First-principles data

PBEsol run on CaIr₂B₂(010) surface (space group Fddd), 9.2 Å thick film finished: surface energy = 2.12 J/m2
LDA run on PbTe₂(001) surface (space group Pa-3), 7.6 Å thick film (remark: doubtful: it includes the strain energy of another functional's geometry) finished: surface energy = 0.21 J/m2
r²SCAN run on Hf₂MnB₂(101) surface (space group P4/mbm), 7.3 Å thick film finished: surface energy = 3.02 J/m2
HSE06 run on Ba₄Sr₃Ca₂(010) surface (space group C2/m), 10.0 Å thick film (remark: doubtful: it includes the strain energy of another functional's geometry) finished: surface energy = 0.34 J/m2
r2SCAN+D4 run on AgCu₉(100) surface (space group C2/m), 8.1 Å thick film (remark: doubtful: it includes the strain energy of another functional's geometry) finished: surface energy = 2.10 J/m2
r²SCAN run on RbKNaSb (space group F-43m), (110) surface, 11.5 Å film finished: surface energy = 0.30 J/m2
LDA run on NbN (niobium(III) nitride) (space group I4₁md), (110) surface plane, 5.1 Å thick film (remark: doubtful: it includes the strain energy of another functional's geometry) finished: surface energy = 3.39 J/m2
PBEsol run on HfRu₂Ge(110) surface (space group Fm-3m), 6.6 Å thick film finished: surface energy = 2.31 J/m2
PBEsol run on In₂PSb(010) surface (space group P2₁/m), 11.0 Å thick film finished: surface energy = 0.47 J/m2
WC run on ZrTi₂Pt₃Si₃(11-20) surface (space group P3m1), 4.2 Å thick film (remark: doubtful: it includes the strain energy of another functional's geometry) finished: surface energy = 2.20 J/m2
r2SCAN+SOC run on BaSrAg2Zn2 (space group P-3m1), (11-20) surface, 9.2 Å film (remark: doubtful: it includes the strain energy of another functional's geometry) finished: surface energy = 0.67 J/m2
r²SCAN run on WIr5Al4 (space group P4/mmm), (110) surface, 4.1 Å film finished: surface energy = 2.59 J/m2